{"formula": "orthorhombic Cu6SiGe", "sg": "Pmm2, No. 25", "case": "under uniaxial strain of -2% in the [100] direction", "xc": "r2SCAN", "density of states N(E) averaged over approximately E_F ± 0.2 eV [states/eV per atom]": 0.263, "strain energy E_s [meV per atom]": 2.666, "uniaxial stress (+ tensile, − compressive) [GPa]": -3.466}
{"formula": "trigonal Zr4Si2CN", "sg": "P-3m1, No. 164", "xc": "r²SCAN+D3(BJ)-ATM", "density of states N(E) averaged over approximately E_F ± 0.2 eV [states/eV per atom]": 0.358}
{"formula": "RuIrNi3Al5", "sg": "P4mm", "case": "+3% biaxial strain in the (001) plane, other dimensions held", "xc": "r2SCAN", "density of states N(E) averaged over approximately E_F ± 0.2 eV [states/eV per atom]": 0.406, "mean in-plane stress (negative in compression) [GPa]": 10.83}
{"formula": "CrN", "sg": "P63/mmc", "xc": "PBEsol", "density of states N(E) averaged over approximately E_F ± 0.2 eV [states/eV per atom]": 0.666}
{"formula": "hexagonal Ni3In", "sg": "P6_3/mmc, No. 194", "xc": "HSEsol", "density of states N(E) averaged over approximately E_F ± 0.2 eV [states/eV per atom]": 0.380, "spin polarization ratio near the Fermi energy [%]": -29.32, "largest local magnetic moment (spin contribution) [Bohr magnetons]": 0.628}
{"formula": "trigonal TiV3In2Ge2", "sg": "P3m1, No. 156", "xc": "PBEsol", "density of states N(E) averaged over approximately E_F ± 0.2 eV [states/eV per atom]": 0.851}
{"formula": "cubic V4N", "sg": "Pm-3m, No. 221", "case": "keeping the Mn4N lattice", "xc": "r2SCAN", "density of states N(E) averaged over approximately E_F ± 0.2 eV [states/eV per atom]": 1.235, "C11 [GPa]": 168.7, "C12 [GPa]": 197.5, "C44 [GPa]": -40.32}
{"formula": "monoclinic NbWTe4", "sg": "Cm, No. 8", "xc": "rev-vdW-DF2", "density of states N(E) averaged over approximately E_F ± 0.2 eV [states/eV per atom]": 0.548}
{"formula": "hexagonal Ta3Hf3GeSi2", "sg": "P-62m, No. 189", "xc": "LAK", "density of states N(E) averaged over approximately E_F ± 0.2 eV [states/eV per atom]": 0.432}
{"formula": "Ir3Pt4Cu", "sg": "P4/mmm", "case": "on the lattice of Co3Pt4Cu", "xc": "optB88-vdW", "density of states N(E) averaged over approximately E_F ± 0.2 eV [states/eV per atom]": 1.224}
{"formula": "cubic ZrIn6", "sg": "Fm-3m, No. 225", "xc": "WC", "density of states N(E) averaged over approximately E_F ± 0.2 eV [states/eV per atom]": 0.524}
{"formula": "hexagonal LaCoZn", "sg": "P-62m, No. 189", "xc": "MS2", "density of states N(E) averaged over approximately E_F ± 0.2 eV [states/eV per atom]": 0.680}
{"formula": "monoclinic Ir2Co2NiAl5", "sg": "C2/m, No. 12", "xc": "PBEsol", "density of states N(E) averaged over approximately E_F ± 0.2 eV [states/eV per atom]": 0.492, "spin polarization ratio near the Fermi energy [%]": -8.83, "largest local magnetic moment (spin contribution) [Bohr magnetons]": 0.329}
{"formula": "BaMg2AgSi", "sg": "I4mm", "xc": "optPBE-vdW", "density of states N(E) averaged over approximately E_F ± 0.2 eV [states/eV per atom]": 0.450}
{"formula": "orthorhombic NiPtCuAl3", "sg": "Pmm2, No. 25", "xc": "AM05", "density of states N(E) averaged over approximately E_F ± 0.2 eV [states/eV per atom]": 0.448}
{"formula": "tetragonal TiTa2Ge2", "sg": "P4/mbm, No. 127", "case": "strained +4.5% in shear between [001] and [100]", "xc": "rMS-RPBEl", "density of states N(E) averaged over approximately E_F ± 0.2 eV [states/eV per atom]": 0.327}
{"formula": "cubic SrCd5", "sg": "F-43m, No. 216", "xc": "MS-PBEl", "density of states N(E) averaged over approximately E_F ± 0.2 eV [states/eV per atom]": 0.402}
{"formula": "CmPt2", "sg": "Fd-3m", "xc": "WC", "density of states N(E) averaged over approximately E_F ± 0.2 eV [states/eV per atom]": 0.501, "spin polarization ratio near the Fermi energy [%]": -5.57, "largest local magnetic moment (spin contribution) [Bohr magnetons]": 6.647}
{"formula": "tetragonal SnSi4", "sg": "I4_1/amd, No. 141", "case": "keeping the GeSi4 lattice", "xc": "LDA", "density of states N(E) averaged over approximately E_F ± 0.2 eV [states/eV per atom]": 0.037}
{"formula": "hexagonal Ni7Sn", "sg": "P-6m2, No. 187", "case": "(0001)-plane biaxial strain: -3.6%, cell clamped out of plane", "xc": "PBEsol", "density of states N(E) averaged over approximately E_F ± 0.2 eV [states/eV per atom]": 1.468, "spin polarization ratio near the Fermi energy [%]": -51.13, "largest local magnetic moment (spin contribution) [Bohr magnetons]": 0.411, "strain energy E_s [meV per atom]": 50.53, "mean in-plane stress (negative in compression) [GPa]": -21.36}
{"formula": "hexagonal TaCrGe", "sg": "P-62m, No. 189", "xc": "HSE06", "density of states N(E) averaged over approximately E_F ± 0.2 eV [states/eV per atom]": 0.421}
{"formula": "tetragonal V2FeNi3", "sg": "P4/mmm, No. 123", "case": "keeping the Mn2FeNi3 lattice", "xc": "LDA", "density of states N(E) averaged over approximately E_F ± 0.2 eV [states/eV per atom]": 0.819, "spin polarization ratio near the Fermi energy [%]": 4.40, "largest local magnetic moment (spin contribution) [Bohr magnetons]": 2.074, "magnetocrystalline anisotropy K per atom (K > 0 for an easy axis) [meV per atom]": 0.025, "magneto-crystalline anisotropy energy (MAE) per volume (positive values favour an easy axis) [MJ/m³]": 0.397, "element-resolved orbital moment for the most magnetic element [Bohr magnetons]": 0.034}
{"formula": "Pb3Si4C3", "sg": "R3m", "xc": "revTPSS", "remark": "doubtful", "density of states N(E) averaged over approximately E_F ± 0.2 eV [states/eV per atom]": 0.253}
{"formula": "trigonal CaYAg2Sn2", "sg": "P-3m1, No. 164", "xc": "rev-vdW-DF2", "density of states N(E) averaged over approximately E_F ± 0.2 eV [states/eV per atom]": 0.463}
{"formula": "orthorhombic TaSiC2", "sg": "Pmm2, No. 25", "xc": "r²SCAN+rVV10", "density of states N(E) averaged over approximately E_F ± 0.2 eV [states/eV per atom]": 0.297}
{"formula": "tetragonal Hf2Ni2Au", "sg": "P4/mbm, No. 127", "case": "-1% (100) biaxial strain", "xc": "PBEsol", "density of states N(E) averaged over approximately E_F ± 0.2 eV [states/eV per atom]": 0.525, "strain energy E_s [meV per atom]": 2.725, "mean in-plane stress (negative in compression) [GPa]": -2.943}
{"formula": "B2 CoFe", "case": "+4.5% (110) biaxial strain", "xc": "PBEsol", "density of states N(E) averaged over approximately E_F ± 0.2 eV [states/eV per atom]": 0.791, "⟨v_F⟩ [10⁵ m/s]": 3.656, "spin polarization ratio near the Fermi energy [%]": -61.91, "largest local magnetic moment (spin contribution) [Bohr magnetons]": 2.766, "magnetocrystalline anisotropy K per atom (K > 0 for an easy axis) [meV per atom]": -0.068, "magneto-crystalline anisotropy energy (MAE) per volume (positive values favour an easy axis) [MJ/m³]": -0.943, "experimental value": "unstrained Fe0.5Co0.5 (B2, Pm-3m): ordered moment 3 μB (for Fe, ordered alloy, approximate value, polarised neutron diffraction); unstrained Fe0.5Co0.5 (alloy): magnetic anisotropy constant -0.0068 MJ/m³ (293 K, K1)"}
{"formula": "orthorhombic Al2NbB4", "sg": "Immm, No. 71", "xc": "WC", "density of states N(E) averaged over approximately E_F ± 0.2 eV [states/eV per atom]": 0.230}
{"formula": "hexagonal Hf2CTe", "sg": "P6_3/mmc, No. 194", "xc": "r2SCAN", "density of states N(E) averaged over approximately E_F ± 0.2 eV [states/eV per atom]": 0.196, "G_Hill [GPa]": 105.2, "VRH Young's modulus [GPa]": 256.7, "C11 [GPa]": 278.9, "C12 [GPa]": 80.85, "C13 [GPa]": 90.31}
{"formula": "cubic HfFeIr6", "sg": "Fm-3m, No. 225", "case": "keeping the HfTaIr6 lattice", "xc": "MS1", "density of states N(E) averaged over approximately E_F ± 0.2 eV [states/eV per atom]": 1.027, "spin polarization ratio near the Fermi energy [%]": 34.19, "largest local magnetic moment (spin contribution) [Bohr magnetons]": 3.362}
{"formula": "orthorhombic Cd2LaRh", "sg": "Cmcm, No. 63", "case": "under uniaxial strain of +3% in the [010] direction", "xc": "LDA", "density of states N(E) averaged over approximately E_F ± 0.2 eV [states/eV per atom]": 0.580}
{"formula": "orthorhombic In2B2NAs3", "sg": "Amm2, No. 38", "case": "at 9 GPa", "xc": "rVV10", "density of states N(E) averaged over approximately E_F ± 0.2 eV [states/eV per atom]": 0.408}